Calculated properties

r2SCAN ΔSCF on HSE06 geometries run on amorphous SiO2 on amorphous InGaZnO4 (model 2), Zn atom (bonded to 4 O at 1.84 to 2.14 Å; 3.5 Å from the defect's centre; 1.6 Å into the amorphous InGaZnO4 from the interface) at an O vacancy with added H (charge +1; 0.1 Å into the amorphous SiO2 from the interface) in a stack (remark: atoms' shifts narrowly missed their lab check; one small model of the interface; includes a wider rearrangement of the stack) finished: core-level Zn 2p binding-energy shift (relative to the same atom without the defect) = 0.46 eV
r2SCAN+rVV10//rev-vdW-DF2 run on the reaction Mo((CH3)3CN)2(CH3NCH2)(N(CH3)2)* → Mo((CH3)3CN)2(N(CH3)2)* + CH3NCH2* on Si-terminated Mo5Si3(110) (remark: the same calculation in rev-vdW-DF2 missed its lab check; the barrier may be too low, as DFT didn't follow the whole path) finished: activation barrier from the adsorbed reactant = 0.22 eV
optB86b-vdW on r2SCAN geometries run on Ni₂Al₃ (space group P3̄m1, No. 164), titanium diffusing by the vacancy mechanism, substituting for Ni, as a complex with a vacant Ni site (remark: the same calculation in r2SCAN missed its lab check; an upper bound) finished: activation energy of diffusion at a fixed vacancy concentration = 1.03 eV
r2SCAN on HSE06 geometries run on rock-salt MgO, complex of a lithium-for-magnesium substitution and a sodium-for-magnesium substitution, charge -1, spin 1/2, about Cs symmetry, nucleus: O with 6 Mg at 2.11 to 2.17 Å, 2.7 Å from the atom with the most spin (remark: HSE06, which gave the structure, may spread the hole too far; in a test radical the isotropic part was over 25% off the all-electron value) finished: isotropic ¹⁷O hyperfine coupling a = -20.6 MHz, axial ¹⁷O hyperfine coupling b (A∥ = a + 2b) = -22.3 MHz
HSE06 on r2SCAN geometries run on InP (space group F4̄3m, No. 216), As_P at the P core of the 30° Shockley partial dislocation, Burgers vector 1/6⟨112⟩, line along ⟨110⟩, glide plane (111), core structure: glide set, with its core atoms paired along the line, one defect per 16.7 Å of line (remark: the same calculation in r2SCAN missed its lab check in Si) finished: binding energy to the dislocation (positive if they attract, Fermi level 0.55 eV above the valence band) = 0.09 eV, binding energy to the dislocation (positive if they attract, Fermi level 1.29 eV above the valence band) = 0.10 eV
r²SCAN run on a-InGaO (In:Ga = 2:1), In atom (bonded to 6 O at 2.16 to 2.28 Å), quenched structure 8, no defects (remark: such values missed their lab check, which had only other elements; a learned potential made the glass; the sign means little, as η is near 1) finished: quadrupole coupling C_Q of ¹¹⁵In = -123 MHz, field-gradient asymmetry η = 0.94
HSE06 ΔSCF on r2SCAN+rVV10 geometries run on OH-terminated α-cristobalite SiO₂(101) bearing 4.9 single Si–OH groups per square nanometer, Co atom (in CHCoO2; bonded to 2 O and C, and to 2 O of the surface) of the adsorbed product of the step O-Co(C5H5)* + HCOOH → O-Co(O2CH)* + CpH (earlier: CoCp2 binds at O-H and loses Cp as CpH), adsorption density 0.61 nm⁻² (remark: not checked against measurements; the product may have lower forms; less sure, as electrons probably drifted into a level that the hole pulls down; about the mean of a spin-split line; functionals disagree widely; less sure for a transition metal in a compound) finished: core-level Co 2p3/2 binding-energy shift (relative to Co bonded to 7 C in gaseous CoCp(CO)2) = 2.52 eV
r²SCAN run on an extra Co atom in amorphous WO3, charge +3, mean over cells (remark: a learned potential made the glass; a saddle is unconfirmed) finished: Bader charge of Co (at the transition state of migration) = 1.67 e, net spin moment (at the transition state of migration) = 4 μB, distance from Co to its nearest atom (at the transition state of migration) = 1.76 Å, strain energy of the glass (at the transition state of migration) = 5.28 eV
r2SCAN+rVV10 run on GaP(110) at zero adsorbate coverage, etch step NF3(g) → F (on 1 Ga) + NF2 (on 1 P) (NF3 breaking its N-F bond), surface area of 1.25 nm² per cell finished: zero-point correction to the activation barrier (from the adsorbed state) = -0.04 eV, zero-point correction to the transition-state energy (relative to the separated reactants) = -0.01 eV, zero-point correction to the adsorption energy before reaction = 0.03 eV, zero-point correction to the reaction energy (from the separated reactants to the product) = 0.00 eV
r²SCAN run on a-InZnO (In:Zn = 1:2), O atom (bonded to 1 In and 3 Zn; 3.65 Å from the defect) at an O vacancy (charge 0; the missing O was bonded to 5 Zn; nearest metals Zn at 1.7 Å, Zn at 1.8 Å, Zn at 2.0 Å, Zn at 2.1 Å and Zn at 2.5 Å) (remark: not checked against measurements; a learned potential made the glass; it may ionize in a larger cell; with the core hole its sign may differ) finished: initial-state O 1s binding-energy shift (relative to its element's mean in the defect-free film) = -0.33 eV, initial-state O 1s binding-energy shift (relative to the same atom without the defect) = -0.25 eV
r2SCAN+rVV10 run on diamond(111) surface with a full monolayer of H, one per top C atom, etch step (*C)3CH + NF2(g) → (*C)3C• + NHF2(g) (NF2• taking H), simulation cell of 0.88 nm² (remark: its k-points omit Γ, so the gap may be too wide) finished: highest occupied level of the slab (before the step, relative to vacuum) = -3.98 eV, lowest unoccupied level of the slab (before the step, relative to vacuum) = -0.59 eV, highest occupied level of the slab (after the step, with any gaseous product gone, relative to vacuum) = -4.11 eV
HISS run on O-containing As vacancy near the interface of Al₂O₃ on an Ga-terminated GaAs(001) surface, 1.7 Å deep in GaAs, from interface 1 at its cation-terminated top (001) face bordering Al₂O₃ (remark: one site in one model; the defect moves or rebonds away from this site; includes a wider rearrangement of the stack; a lower state of another sort isn't counted; not checked against measurements) finished: binding energy (positive if bound) relative to a free O atom (charge +1 before and after) = 5.91 eV, binding energy (positive if bound) relative to a free O atom (Fermi level at the VBM of GaAs) = 5.91 eV, binding energy (positive if bound) relative to a free O atom (Fermi level at mid-gap of GaAs) = 5.91 eV